First-principles data

Formula & System & Method & Remark & ¹⁷O NMR quadrupolar coupling parameter C_Q [MHz] \\
\hline
a-InZnO (In:Zn = 1:3) & O atom (bonded to 2 In and 2 Zn; 2.74 Å from the defect) at an O vacancy holding one H (charge -1; as H on metal; the missing O was bonded to 1 In and 3 Zn; nearest metals In at 1.4 Å, Zn at 1.8 Å, Zn at 2.1 Å, Zn at 2.7 Å and Zn at 3.3 Å) & HSE06 on r2SCAN geometries & such values missed their lab check; a learned potential made the glass; it may ionize in a larger cell; metals trap two of the electrons, and in HSE06 such forms are almost never as stable as charge +1; the sign means little, as η is near 1 & 2.07 \\